Simulation summary

## cleavage of the Si-N bond in Si(NH₂)₂F-NHSiH₃ (a Si3N4 model cluster) by aqueous F⁻, explicit solvation by 2 further H2O, 1 mol dm⁻³ etchant, by an associative mechanism
DLPNO-CCSD(T)/CBS//B3LYP-D4 plus ωB97M-V/SMD solvation results
remark: this method missed its lab check; ωB97M-V's Si-N barriers are far below those from measured etch rates
Gibbs free energy barrier at 25 °C (largest rise from the reactants or any preceding minimum, including off-path minima): 81.8 kJ mol⁻¹
log10 of the Eyring rate constant per bond (s⁻¹) at 25 °C and 1 M etchant: -1.5

## aqueous NbO(OH)₂-ONbO(OH)₂ + HF + H₃O⁺ reaction (Nb–O cleavage, Nb₂O₅ cluster model), 3 further explicit waters, etchant at 1 mol/L, its parts already together, a second alternative to the lowest path found, a path on which the metal first binds the new group
ωB97M-V/C-PCM//B3LYP-D4 results
remark: this method missed its lab check; rough, as a constrained structure stands in for a saddle; the metal has fewer neighbors than in many solids, so may react far more easily than its film; the metal may hold too few waters; ωB97M-V's barriers on metals are below measured ones; forms with a further bridge, which can be much lower, were left out
maximum Gibbs energy rise from the reactants or any minimum to a later transition state at 25 °C: 72.9 kJ mol⁻¹

## the aqueous cleavage of the B-N bond of B(OH)2-NHBH2 (a cluster model of boron nitride) by acid hydrolysis with H3O⁺, 3 further explicit waters, etchant at 1 mol/L, associative path
PBE0-D3(BJ)/SMD//B3LYP-D4 results
remark: this method missed its lab check; probably too high, as the hydronium must stay beside the bond
maximum Gibbs energy rise from the reactants or any minimum to a later transition state at 25 °C: 98.8 kJ mol⁻¹
log10 of the Eyring rate constant per bond (s⁻¹) at 25 °C and 1 M etchant: -4.5

## splitting of Si(OH)₃-OH at its Si-O bond by HF₂⁻ dissolved in water, 1 further explicit water, etchant at 1 mol/L, associative path
DLPNO-CCSD(T)/CBS//B3LYP-D4 plus ωB97M-V/SMD solvation results
remark: this method missed its lab check; with so few waters the separated reactants lie too high, so the etchant seems too reactive
maximum Gibbs energy rise from the reactants or any minimum to a later transition state at 25 °C: 36.7 kJ mol⁻¹
log10 of the Eyring rate constant per bond (s⁻¹) at 25 °C and 1 M etchant: 6.4

## the aqueous oxidation of the Ge-Sn bond of GeH3-SnH3 (a cluster model of GeSn) by HO2⁻, 3 further explicit waters, etchant at 1 mol/L, one-step oxidation
LC-ωPBE-D3(BJ)/SMD//B3LYP-D4 results
remark: this method missed its lab check
maximum Gibbs energy rise from the reactants or any minimum to a later transition state at 25 °C: 134.0 kJ mol⁻¹
log10 of the Eyring rate constant per bond (s⁻¹) at 25 °C and 1 M etchant: -10.7

## the aqueous cleavage of the Si-O bond of Si(OH)3-OB(OH)3⁻ (a cluster model of borosilicate glass) by water, 3 further explicit waters, in pure water, an alternative to the lowest path found, associative path
ωB97M-V/SMD//B3LYP-D4 results
remark: this method missed its lab check
maximum Gibbs energy rise from the reactants or any minimum to a later transition state at 25 °C: 113.9 kJ mol⁻¹

## Si–O scission by HF₂⁻(aq) at the Si(OH)₂-O linkage of the ring cluster Si(OH)₂O(SiH₂O) representing strained SiO₂, explicit solvation by 3 further H2O, 1 mol dm⁻³ etchant, by an associative mechanism
LC-ωPBE-D3(BJ)/SMD//B3LYP-D4 results
remark: this method missed its lab check
maximum Gibbs energy rise from the reactants or any minimum to a later transition state at 25 °C: 26.7 kJ mol⁻¹
log10 of the Eyring rate constant per bond (s⁻¹) at 25 °C and 1 M etchant: 8.1

## TaO(OH)₂–OTaO(OH)₂ + H2O (aqueous Ta–O cleavage assisted by NH₃, Ta₂O₅ cluster model), 3 extra explicit H2O, [etchant] = 1 M, hydrolysis pathway
ωB97M-V/SMD//B3LYP-D4 results
remark: this method missed its lab check; rough, as its top isn't a saddle; the metal has fewer neighbors than in many solids, so may react far more easily than its film; the metal may hold too few waters; ωB97M-V's barriers on metals are below measured ones; forms with a further bridge, which can be much lower, were left out
maximum Gibbs energy rise from the reactants or any minimum to a later transition state at 25 °C: 64.5 kJ mol⁻¹
log10 of the Eyring rate constant per bond (s⁻¹) at 25 °C and 1 M etchant: 1.5

## the aqueous oxidation of the Si-Si bond of SiH-Si under the dimer of a nine-atom cage cut from Si(100) and capped with H (a cluster model of silicon) by H2O2, 3 further explicit waters, etchant at 1 mol/L, an alternative to the lowest path found, one-step oxidation
PBE0-D3(BJ)/SMD//B3LYP-D4 results
remark: this method missed its lab check
maximum Gibbs energy rise from the reactants or any minimum to a later transition state at 25 °C: 114.6 kJ mol⁻¹

## aqueous-phase scission of the aluminum–oxygen bond in AlF₂(H₂O)-OAl(OH)₂(H₂O) (a molecular model for Al₂O₃) by the F⁻ ion, 1 M etchant, 3 more waters treated explicitly, bond from the metal to the incoming group forms first
PBE0-D3(BJ)/SMD//B3LYP-D4 results
remark: this method missed its lab check; the metal has fewer neighbors than in many solids, so may react far more easily than its film; the metal may hold too few waters; ωB97M-V's barriers on metals are below measured ones; forms with a further bridge, which can be much lower, were left out
maximum Gibbs energy rise from the reactants or any minimum to a later transition state at 25 °C: 34.3 kJ mol⁻¹
log10 of the Eyring rate constant per bond (s⁻¹) at 25 °C and 1 M etchant: 6.8

## aqueous oxidation of the Si-Si bond of Si(AsH2)(SiH3)(OH)-SiH3 (a cluster model of silicon with arsenic) by H2O2, 3 extra explicit H2O, [etchant] = 1 M, multistep oxidation pathway
ωB97M-V/C-PCM//B3LYP-D4 results
remark: this method missed its lab check
maximum Gibbs energy rise from the reactants or any minimum to a later transition state at 25 °C: 110.6 kJ mol⁻¹
log10 of the Eyring rate constant per bond (s⁻¹) at 25 °C and 1 M etchant: -6.6

## the aqueous cleavage of the Si-F bond of Si(SiH3)3-F (a cluster model of silicon after a halogen's etch) by OH⁻, no further explicit waters, etchant at 1 mol/L, associative path
ωB97M-V/SMD//B3LYP-D4 results
remark: this method missed its lab check; with so few waters the separated reactants lie too high, so the etchant seems too reactive
maximum Gibbs energy rise from the reactants or any minimum to a later transition state at 25 °C: 30.8 kJ mol⁻¹
log10 of the Eyring rate constant per bond (s⁻¹) at 25 °C and 1 M etchant: 7.4